According to r²SCAN, BaYbF4 in I41/amd has a magnetization M of 0.00 Bohr magnetons per atom. At the r²SCAN level, Be3Si2O7 in R32 shows a magnetization M of 0.00 Bohr magnetons per atom. According to r2SCAN+rVV10, CdGaAsS in I212121 has a magnetization M of 0.00 Bohr magnetons per atom. According to r²SCAN, orthorhombic PbMg4GeV2O12 in I212121 has a magnetization M of 0.00 Bohr magnetons per atom. At the r²SCAN level, ZrNb8 in R-3 shows a magnetization M of 0.00 Bohr magnetons per atom. According to r²SCAN, triclinic FeHg3O6 in P-1 has a magnetization M of 0.00 Bohr magnetons per atom. According to r²SCAN, tetragonal ScCu3S4 in I-42m has a magnetization M of 0.21 Bohr magnetons per atom. According to r²SCAN, trigonal Mg2Sb2Te5 in P-3m1 has a magnetization M of 0.00 Bohr magnetons per atom. At the r²SCAN level, monoclinic TaGdO3 in P21 shows a magnetization M of 0.00 Bohr magnetons per atom. According to HSEsol, chalcopyrite GaAlAs2 in I-42d has a magnetization M of 0.00 Bohr magnetons per atom. At the r2SCAN+U level, trigonal V3Mg8YbO12 in P-3m1 shows a magnetization M of 0.00 Bohr magnetons per atom. At the r2SCAN+rVV10 level, rhombohedral Lu2PSe in R-3m shows a magnetization M of 0.00 Bohr magnetons per atom.